Simulation summary

crystal, case, method, remark, ⁷¹Ga C_Q [MHz]
low-density amorphous InGaZnO4 (4.75 g/cm³), "Ga atom (bonded to 4 O; 3.79 Å from the defect) at interstitial H (charge +1; as a hydroxyl; nearest metals Ga at 2.4 Å, Ga at 2.6 Å, Zn at 2.7 Å, Zn at 2.9 Å and In at 3.2 Å)", LAK on r2SCAN geometries, "such values missed their lab check; a learned potential made the glass; the sign means little, as η is near 1", 17.7